First-principles data

- Ta$_2$NbO$_8$ (No. 2): DFT-HSE06 computed band gap 3.69 eV
- ScAsO$_4$ (scandium arsenate) (No. 13): DFT-r2SCAN shear modulus 92 GPa, Young's modulus 238 GPa
- MgCdSe$_2$ (No. 33): DFT-HSE06 computed band gap 2.64 eV
- Zn$_2$AuInO$_4$ (No. 166): DFT-r2SCAN shear modulus 38 GPa, Young's modulus 106 GPa
- BaO (P42/mnm): DD-r2SCANH with spin-orbit coupling excess of the least direct gap over the band gap by DD-r2SCANH 0.28 eV
- NaSr$_5$Ni$_5$O$_{15}$ (No. 5): r2SCAN+U net moment 0.00 μB/atom
- YCu$_4$In (No. 216): DFT-r2SCAN volume 15.4 Å³/atom
- SrAlO$_2$F (No. 1): DFT-r2SCAN volume 14.4 Å³/atom
- D8m pentamolybdenum trisilicide, (110) surface: DFT-r2SCAN work function 4.78 eV
- CrOsO$_4$ (No. 30): DFT-r2SCAN volume 10.2 Å³/atom
- AgPF$_6$ (silver hexafluorophosphate) (No. 225): DFT-r2SCAN energy of formation -2.42 eV/atom
- PbSc$_2$O$_2$ (No. 139): DFT-r2SCAN shear modulus 30 GPa, Young's modulus 80 GPa
- Mn$_4$Al$_{11}$ (No. 2): DFT-r2SCAN bulk modulus 93 GPa
- NaYbSiO$_4$ (No. 62): DFT-r2SCAN (remark: the magnetic order is undecided) net moment 0.14 μB/atom
- AgScS$_2$ (No. 5): AFQMC on cohesion (with the RPA's size correction) cohesive energy by AFQMC 4.62 eV per atom, share of the cohesive energy that comes from correlation 37 %
- Au2RuSe3 (P-1): r2SCAN+rVV10 volume 19.6 Å³/atom
- Ti$_4$Mo$_{13}$Re$_3$S$_{32}$ (No. 160): DFT-r2SCAN energy of formation -0.94 eV/atom
- Ti$_2$Nb$_7$MoTe$_{12}$S$_4$ (No. 187): DFT-r2SCAN density 6.40 g/cm³, energy above competing phases 55 meV/atom, cohesive energy 4.56 eV/atom, states at Fermi level 0.22 per eV per atom
- PdTaBO$_6$ (No. 14): DFT-r2SCAN volume 10.5 Å³/atom
- ScCoPdSn (P4/nmm), (112) surface: DFT-r2SCAN surface energy 1.46 J/m2
- TiPt3Sb5 (P1): r2SCAN+rVV10 density 10.29 g/cm³, energy above competing phases 86 meV/atom, cohesive energy 4.70 eV/atom, states at Fermi level 0.10 per eV per atom
- Sc2Co2Ru2SnSb (P4mm): DFT-r2SCAN density 8.73 g/cm³, energy above competing phases 55 meV/atom, cohesive energy 4.98 eV/atom, states at Fermi level 0.19 per eV per atom
- InGeO (No. 10): DFT-r2SCAN computed least direct gap 0.17 eV
- Y$_2$Zn$_2$O$_5$ (No. 43): DFT-r2SCAN energy of formation -2.80 eV/atom